Calculations on La6Co2Ga [Immm] with r²SCAN yield a permittivity at 633 nm (ε1) of -5.2 and a permittivity at 633 nm (ε2) of 23.

Calculations on ZrTi2Ni3PdAs4 [Pm] with r²SCAN yield an energy of formation of -0.8 eV per atom.

With r2SCAN+rVV10, we obtain for La6AgSe5 [C2/m] an electrons per atom (filled shells, Ag 4d) of 9.7, a band centre from the Fermi level (filled shells, Ag 4d) of -5.45 eV, an electrons per atom (filled shells, La 5d) of 2.2, a band centre from the Fermi level (filled shells, La 5d) of -2.78 eV, an electrons per atom (filled shells, La 4f) of 0.2 and a band centre from the Fermi level (filled shells, La 4f) of -2.50 eV.

With r²SCAN, we obtain for Sc6Ga2C [Fm-3m] a shear modulus of 57.2 GPa, a Young's modulus of 139 GPa, a Poisson ratio of 0.21, a density of 4.01 g/cm³, a hydrostatic bulk modulus of 79.9 GPa and a universal anisotropy index of 0.27.

With r²SCAN, we obtain for K2Ca(SO4)2 [R-3m] a volume of 13 Å³ per atom.

Calculations on YMnGeO5 [P-1] with r2SCAN+U yield an electrons per atom (filled shells, Y 4d) of 1.1, a band centre from the valence band top (filled shells, Y 4d) of -3.80 eV, an electrons per atom (filled shells, Mn 3d) of 4.9, a band centre from the valence band top (filled shells, Mn 3d) of -3.46 eV, an electrons per atom (filled shells, Ge 4s) of 0.5 and a band centre from the valence band top (filled shells, Ge 4s) of -7.92 eV.

Calculations on vacancy-ordered layered perovskite caesium bismuth bromide with r2SCAN shifted to the HSE06 gap+SOC yield a refractive index at 589 nm (across c) of 2.37 and a refractive index at 589 nm (along c) of 2.38.

With r²SCAN, we obtain for TaNiIr [Cmcm] a field gradient Vzz (Ta) of 15.1 ×10²¹ V/m², a field gradient's asymmetry (Ta) of 0.20, a quadrupole coupling size (Ta) of 1154 MHz, a highest NQR line (Ta) of 246 MHz, a field gradient Vzz (Ni) of 2.02 ×10²¹ V/m² and a field gradient's asymmetry (Ni) of 0.62.

Calculations on SrLaMnNbO6 [Pc] with r2SCAN+U yield a bulk modulus of 147 GPa.

With r2SCAN+rVV10, we obtain for C15H11BrO3S [P-1] a distance to the next valence band of 0.02 eV.

Calculations on Zr2AgIn2 [C2/m] with r²SCAN yield a field gradient Vzz (Ag) of 3.16 ×10²¹ V/m² and a field gradient's asymmetry (Ag) of 0.50.

Calculations on Sr3US6 [R-3c] with HSE06 yield a calculated least direct gap of 2.17 eV, a calculated band gap with spin-orbit coupling of 1.91 eV and a calculated least direct gap with spin-orbit coupling of 1.91 eV.